Simulation summary

When Co on La's site in hexagonal La2O3 (P-3m1) (charge -2, spin 1, about C1 symmetry, nucleus: La with 7 O at 2.33 to 2.99 Å, 3.43 Å from the atom with the most spin, mean of 2 alike) is calculated with HSE06 hybrid DFT (remark: hardly checked against measurements for such a metal; the isotropic part lacks core polarization), the ¹³⁹La Fermi contact hyperfine coupling is -2.94 MHz and the b(¹³⁹La) (A∥ = a_iso + 2b) is -0.31 MHz. We ran PBEsol on HSE06 geometries on the complex formed by substitutional La on the Hf site and substitutional Zr on the Hf site in monoclinic hafnium oxide (charge +2, spin 3/2, about C1 symmetry, nucleus: La with 7 O at 2.34 to 2.42 Å, part of the defect, 4.31 Å from the atom with the most spin) (remark: the isotropic part lacks core polarization) and found that its ¹³⁹La Fermi contact hyperfine coupling is 56.1 MHz and its b(¹³⁹La) (A∥ = a_iso + 2b) is -11.6 MHz. We ran PBEsol on HSE06 geometries on the complex formed by substitutional La on the Zr site and substitutional W on the Hf site in ordered Hf₀.₅Zr₀.₅O₂ (Pc, #7) (polar orthorhombic phase, Hf and Zr in alternate (001) planes, charge -2, spin 3/2, about C1 symmetry, nucleus: La with 8 O at 2.21 to 2.83 Å, part of the defect, 3.65 Å from the atom with the most spin) (remark: hardly checked against measurements for such a metal; the isotropic part lacks core polarization) and found that its ¹³⁹La Fermi contact hyperfine coupling is 0.55 MHz and its b(¹³⁹La) (A∥ = a_iso + 2b) is -0.31 MHz.